Computed values

Compound & Space group & Case & Theory & Result \\
\hline
trigonal ScGa$_{4}$AlSb$_{6}$ (scandium gallium aluminum antimonide) & #156 & - & r2SCAN & lowest optical phonon at the zone centre (negative if imaginary) 18.00 cm⁻¹ \\
tetragonal Rh-Zn-In compound Rh$_{2}$ZnIn & #123 & biaxial ε$_{∥}$ = +2%, (110) plane & mBEEF & density of states within about 0.2 eV of the Fermi level 0.316 states/eV per atom; mean Fermi velocity 6.551 10⁵ m/s; energy relative to the unstrained cell 12.98 meV/atom; mean in-plane stress, positive in tension 6.616 GPa \\